First-principles data

We ran LDA on YCo2Ge2 (space group I4/mmm) and found that its atomic volume is 15.0 Å^3/atom.
We ran optB88-vdW on rhombohedral AgI4In (space group R-3m) and found that its atomic volume is 35.8 Å^3/atom.
When hexagonal C2W (space group P6_222) is calculated with PBE, the atomic volume is 9.0 Å^3/atom.
We ran r2SCAN on trigonal Ga2PSb (space group P3m1) and found that its atomic volume is 24.4 Å^3/atom.